{"compound": "hexagonal gallium(III) nitride", "system": "complex of an As-for-N substitution and a Cd-for-Ga substitution (As_N–Cd_Ga), most favourable atomic arrangement for each defect charge", "method": "DD-r2SCAN", "remark": "not checked against measurements", "lowest principal value of the elastic dipole (positive if it expands the crystal) (charge 0) [eV]": 23.2, "middle principal value of the elastic dipole (positive if it expands the crystal) (charge 0) [eV]": 33.5, "highest principal value of the elastic dipole (positive if it expands the crystal) (charge 0) [eV]": 34.8}
{"compound": "rhombohedral lanthanum aluminum oxide", "system": "Fe in an interstitial position (Feᵢ), in the most stable geometry along its diffusion pathway", "method": "r2SCAN", "remark": "rough, as the host's stress is far from linear; a rival form or path lies close; the supercell may bias an open shell's anisotropy; not checked against measurements", "lowest principal value of the elastic dipole (positive if it expands the crystal) (charge +3, Fermi level at the valence band top) [eV]": 16.5, "middle principal value of the elastic dipole (positive if it expands the crystal) (charge +3, Fermi level at the valence band top) [eV]": 18.1, "highest principal value of the elastic dipole (positive if it expands the crystal) (charge +3, Fermi level at the valence band top) [eV]": 39.0}
{"compound": "4H-silicon carbide", "space_group": "P6₃mc", "system": "complex of an Al-for-Si substitution and O in an interstitial position (Al_Si–Oᵢ), most favourable atomic arrangement for each defect charge", "method": "DD-r2SCAN", "remark": "not checked against measurements", "lowest principal value of the elastic dipole (positive if it expands the crystal) (charge +1, Fermi level at the valence band top) [eV]": 10.5, "middle principal value of the elastic dipole (positive if it expands the crystal) (charge +1, Fermi level at the valence band top) [eV]": 15.0, "highest principal value of the elastic dipole (positive if it expands the crystal) (charge +1, Fermi level at the valence band top) [eV]": 29.4}
{"compound": "BN", "space_group": "F-43m", "system": "interstitial Cr, in the lowest form on its migration path", "method": "HSE06", "remark": "not checked against measurements", "lowest principal value of the elastic dipole (positive if it expands the crystal) (charge +2, Fermi level at the valence band top) [eV]": 23.3, "middle principal value of the elastic dipole (positive if it expands the crystal) (charge +2, Fermi level at the valence band top) [eV]": 36.8, "highest principal value of the elastic dipole (positive if it expands the crystal) (charge +2, Fermi level at the valence band top) [eV]": 66.3}
{"compound": "beta-Ga2O3", "space_group": "C2/m", "system": "Fe on Ga's site next to Ge on Ga's site, in its lowest form at each charge", "method": "DD-r2SCAN", "remark": "the supercell may bias an open shell's anisotropy; not checked against measurements", "lowest principal value of the elastic dipole (positive if it expands the crystal) (charge 0) [eV]": 3.3, "middle principal value of the elastic dipole (positive if it expands the crystal) (charge 0) [eV]": 4.9, "highest principal value of the elastic dipole (positive if it expands the crystal) (charge 0) [eV]": 6.0}
{"compound": "α-aluminium oxide", "system": "complex of an Y-for-Al substitution and an O vacancy (Y_Al–V_O), most favourable atomic arrangement for each defect charge", "method": "r2SCAN", "remark": "not checked against measurements", "lowest principal value of the elastic dipole (positive if it expands the crystal) (charge 0) [eV]": 7.9, "middle principal value of the elastic dipole (positive if it expands the crystal) (charge 0) [eV]": 18.4, "highest principal value of the elastic dipole (positive if it expands the crystal) (charge 0) [eV]": 19.6}
{"compound": "C-type yttrium(III) oxide", "system": "Sc-for-Y substitution (Sc_Y), most favourable atomic arrangement for each defect charge", "method": "r2SCAN", "remark": "the supercell may bias an open shell's anisotropy; not checked against measurements", "lowest principal value of the elastic dipole (positive if it expands the crystal) (charge -1, Fermi level at the valence band top) [eV]": -6.4, "middle principal value of the elastic dipole (positive if it expands the crystal) (charge -1, Fermi level at the valence band top) [eV]": -4.3, "highest principal value of the elastic dipole (positive if it expands the crystal) (charge -1, Fermi level at the valence band top) [eV]": -2.2}
{"compound": "monoclinic HfO2", "space_group": "P21/c", "system": "S on O's site next to a vacancy of Hf, in its lowest form at each charge", "method": "DD-r2SCAN", "remark": "not checked against measurements", "lowest principal value of the elastic dipole (positive if it expands the crystal) (charge -4, Fermi level at the valence band top) [eV]": 5.1, "middle principal value of the elastic dipole (positive if it expands the crystal) (charge -4, Fermi level at the valence band top) [eV]": 12.2, "highest principal value of the elastic dipole (positive if it expands the crystal) (charge -4, Fermi level at the valence band top) [eV]": 26.4}
{"compound": "C", "space_group": "Fd-3m", "system": "Se on C's site next to a vacancy of C, in the lowest form on its migration path", "method": "HSE06", "remark": "depends on the cell's size; a rival form or path lies close; the same calculation in r2SCAN missed its lab check", "lowest principal value of the elastic dipole (positive if it expands the crystal) (charge 0) [eV]": -20.2, "middle principal value of the elastic dipole (positive if it expands the crystal) (charge 0) [eV]": 31.1, "highest principal value of the elastic dipole (positive if it expands the crystal) (charge 0) [eV]": 31.1}
{"compound": "disilicon dinitride oxide", "space_group": "Cmc2₁", "system": "Bi-for-Si substitution (Bi_Si), most favourable atomic arrangement for each defect charge", "method": "HSE06", "remark": "a doubtful state; not checked against measurements", "lowest principal value of the elastic dipole (positive if it expands the crystal) (charge -1, Fermi level at the valence band top) [eV]": 4.7, "middle principal value of the elastic dipole (positive if it expands the crystal) (charge -1, Fermi level at the valence band top) [eV]": 16.8, "highest principal value of the elastic dipole (positive if it expands the crystal) (charge -1, Fermi level at the valence band top) [eV]": 30.4}
{"compound": "diamond cubic silicon", "space_group": "Fd3̄m", "system": "complex of a substitutional Te atom and the vacancy (Te_Si–V_Si), most favourable atomic arrangement for each defect charge", "method": "DD-r2SCAN", "remark": "the spin is unsure", "lowest principal value of the elastic dipole (positive if it expands the crystal) (charge 0) [eV]": -3.8, "middle principal value of the elastic dipole (positive if it expands the crystal) (charge 0) [eV]": -3.8, "highest principal value of the elastic dipole (positive if it expands the crystal) (charge 0) [eV]": 2.2}
{"compound": "zinc-blende gallium(III) arsenide", "system": "vanadium-for-Ga substitution, most favourable atomic arrangement for each defect charge", "method": "HSE06", "lowest principal value of the elastic dipole (positive if it expands the crystal) (charge -1, Fermi level at the valence band top) [eV]": 0.8, "middle principal value of the elastic dipole (positive if it expands the crystal) (charge -1, Fermi level at the valence band top) [eV]": 0.8, "highest principal value of the elastic dipole (positive if it expands the crystal) (charge -1, Fermi level at the valence band top) [eV]": 4.7}
{"compound": "2H-aluminum nitride", "system": "complex of a C-for-N substitution and a Zr-for-Al substitution (C_N–Zr_Al), most favourable atomic arrangement for each defect charge", "method": "r2SCAN", "remark": "not checked against measurements", "lowest principal value of the elastic dipole (positive if it expands the crystal) (charge +1, Fermi level at the valence band top) [eV]": 13.2, "middle principal value of the elastic dipole (positive if it expands the crystal) (charge +1, Fermi level at the valence band top) [eV]": 16.3, "highest principal value of the elastic dipole (positive if it expands the crystal) (charge +1, Fermi level at the valence band top) [eV]": 16.3}
{"compound": "CaF2", "space_group": "Fm-3m", "system": "La on Ca's site next to a vacancy of F, in its lowest form at each charge", "method": "DD-r2SCAN", "remark": "the supercell may bias an open shell's anisotropy; not checked against measurements", "lowest principal value of the elastic dipole (positive if it expands the crystal) (charge +1, Fermi level at the valence band top) [eV]": 5.6, "middle principal value of the elastic dipole (positive if it expands the crystal) (charge +1, Fermi level at the valence band top) [eV]": 6.5, "highest principal value of the elastic dipole (positive if it expands the crystal) (charge +1, Fermi level at the valence band top) [eV]": 6.5}
{"compound": "diamond-cubic germanium", "system": "substitutional Ni atom (Ni_Ge), most favourable atomic arrangement for each defect charge", "method": "DD-r2SCAN", "remark": "the spin is unsure", "lowest principal value of the elastic dipole (positive if it expands the crystal) (charge -1, Fermi level at the valence band top) [eV]": -9.2, "middle principal value of the elastic dipole (positive if it expands the crystal) (charge -1, Fermi level at the valence band top) [eV]": -4.3, "highest principal value of the elastic dipole (positive if it expands the crystal) (charge -1, Fermi level at the valence band top) [eV]": 2.9}
{"compound": "ordered Hf₀.₅Zr₀.₅O₂", "space_group": "Pc", "system": "complex of a La-for-Hf substitution and a N-for-O substitution (La_Hf–N_O), chemically ordered alloy, most stable configuration at every charge state", "method": "r2SCAN", "remark": "not checked against measurements", "lowest principal value of the elastic dipole (positive if it expands the crystal) (charge +2, Fermi level at the valence band top) [eV]": 16.1, "middle principal value of the elastic dipole (positive if it expands the crystal) (charge +2, Fermi level at the valence band top) [eV]": 22.9, "highest principal value of the elastic dipole (positive if it expands the crystal) (charge +2, Fermi level at the valence band top) [eV]": 31.4}
{"compound": "bixbyite In2O3", "space_group": "Ia-3", "system": "Zn on In's site next to Zn on In's site, in its lowest form at each charge", "method": "HSE06", "remark": "not checked against measurements", "lowest principal value of the elastic dipole (positive if it expands the crystal) (charge 0) [eV]": -11.8, "middle principal value of the elastic dipole (positive if it expands the crystal) (charge 0) [eV]": -6.0, "highest principal value of the elastic dipole (positive if it expands the crystal) (charge 0) [eV]": -1.0}
{"compound": "wurtzite beryllia", "system": "complex of a F-for-O substitution and a Be vacancy (F_O–V_Be), most favourable atomic arrangement for each defect charge", "method": "HSEsol", "remark": "not checked against measurements", "lowest principal value of the elastic dipole (positive if it expands the crystal) (charge 0) [eV]": 1.1, "middle principal value of the elastic dipole (positive if it expands the crystal) (charge 0) [eV]": 4.7, "highest principal value of the elastic dipole (positive if it expands the crystal) (charge 0) [eV]": 5.0}